Computed values

La1 Mn1 Si2 (001) in Cmcm (4.0 Å thick) was studied in PBEsol, where its surface energy equals 1.61 J m-2. Al3 Co1 Rh1 Ru1 (010) in Amm2 (6.2 Å thick) was studied in PBEsol, where its surface energy equals 2.50 J m-2.